- Al6 Ge1 Zr3 (130) surface [Cmmm, No. 65]: r2SCAN workfunction 4.30 eV
- Ir3 La1 Ni2 (11$\bar{2}$1) surface [P6/mmm, No. 191], non-spin-polarized: r2SCAN workfunction 4.33 eV
- Fe4 Ga1 Mn1 (021) surface [P$\bar{1}$, No. 2]: r2SCAN workfunction 4.58 eV
- Nb3 Os1 W1 (11$\bar{2}$0) surface [R$\bar{3}$m, No. 166]: r2SCAN workfunction 4.50 eV
- Au3 Ir3 Ni1 Pt3 (0001) surface [R$\bar{3}$m, No. 166]: r2SCAN workfunction 5.29 eV
- ordered In$_{0.2}$Al$_{0.8}$ (001) surface [R$\bar{3}$m, No. 166]: r2SCAN workfunction 3.97 eV
- Au3 Ba1 Pt2 (10$\bar{1}$0) surface [P6/mmm, No. 191]: r2SCAN workfunction 3.04 eV
- Mg1 Ni4 Zr1 (100) surface [F$\bar{4}$3m, No. 216], non-spin-polarized: r2SCAN workfunction 4.13 eV
- C2 Mo3 (130) surface [Cmcm, No. 63]: r2SCAN workfunction 4.15 eV
- NbPt [Pmma], (100) surface: r2SCAN workfunction 4.68 eV
- Nb1 Rh1 (112) surface [P4/mmm, No. 123]: r2SCAN workfunction 3.86 eV
- half-Heusler MgNiSb (110) surface, non-spin-polarized: r2SCAN workfunction 4.26 eV
- La3 Pd4 Sb4 (001) surface [Immm, No. 71]: r2SCAN workfunction 2.99 eV
- Lu2 N3 Zr1 (10$\bar{1}$4) surface [P6$_{3}$/mmc, No. 194]: r2SCAN workfunction 3.41 eV
- CoPt [Cmcm], (061) surface: r2SCAN workfunction 4.81 eV
- Ir1 O1 Y3 (132) surface [Cmcm, No. 63]: r2SCAN workfunction 2.95 eV
- Hf12 N13 (21$\bar{3}$1) surface [R$\bar{3}$, No. 148]: r2SCAN workfunction 2.44 eV
- TiNb2Co2NiSi3 [Pnma], (101) surface, no spin: r2SCAN workfunction 4.05 eV
- FeAl2Si [P63/mmc], (21-30) surface, no spin: r2SCAN workfunction 4.48 eV
- Hf11N15 [C2/m], (10-3) surface: r2SCAN workfunction 5.08 eV
- Ge3 Hf2 Sc2 Zr1 (011) surface [Cmcm, No. 63]: r2SCAN workfunction 3.64 eV
- La2Ru2Al2B [I4/mmm], (001) surface: PBEsol workfunction 2.22 eV
- Fe2 La3 Sb6 (010) surface [Cmme, No. 67]: r2SCAN workfunction 3.64 eV
- SrCa2Ni3Ir3 [P2], (001) surface, no spin: r2SCAN workfunction 2.39 eV
- Ba2Pt3Ag6Cd8 [R-3m], (10-11) surface: r2SCAN workfunction 3.29 eV
- Zr3AlSi5 [Cmcm], (021) surface: r2SCAN workfunction 4.64 eV
- In4 Pt2 Zr5 (310) surface [Pnnm, No. 58]: r2SCAN workfunction 4.03 eV
- Fe1 P1 Ta1 (001) surface [Pnma, No. 62], non-spin-polarized: r2SCAN+rVV10 workfunction 4.33 eV
- NiPd3Si4 [P21/m], (012) surface, no spin: r2SCAN workfunction 4.79 eV
- CoPt2 [P-3m1], (0001) surface: r2SCAN workfunction 4.97 eV
- Cr1 Nb4 S4 (310) surface [I4/m, No. 87]: r2SCAN workfunction 3.77 eV
- Ir1 Zr1 (210) surface [Pnma, No. 62]: r2SCAN workfunction 4.12 eV